Calculated properties

r²SCAN+rVV10 run on polar orthorhombic (Pca21) HfO₂ with Al on 6.25% of the cation sites and compensating vacancies on 1.56% of the O sites, (001) film, 0% biaxial strain, one Hf₃₀Al₂O₆₃ SQS finished: density = 10.137 g/cm³, effective polar phonon frequency = 290 cm-1
DFT-PBEsol run on cubic cobalt silicide (CoSi) [P2₁3, no. 198], randomly located silicon vacancy defects (V_Si), 24% Si-site defects, equivalent to 12.0 in every 100 lattice sites, spins initialized ferromagnetically finished: density = 6.68 g/cm³, volume change from the perfect crystal with as many sites (uncertain by 0.5 points or more) = -5.5 %
r²SCAN+rVV10 run on vacancy-compensated 12.5 cation% Al-doped ZrO₂ in the polar Pca21 structure (3.12% of O sites vacant, layer-by-layer dopant filling of adjoining cation planes stacked along a), no applied stress or strain, modeled with a Zr₂₈Al₄O₆₂ cell (remark: the polar phase is strongly distorted) finished: density = 5.705 g/cm³, effective polar phonon frequency = 254 cm-1
DFT-PBEsol run on CoSi2 [Fm-3m], randomly placed Ge atoms on Si sites, 12.1 per 100 lattice sites, or 18% of the Si sites finished: density = 5.66 g/cm³, volume change from the perfect crystal with as many sites (uncertain by 0.5 points or more) = 2.5 %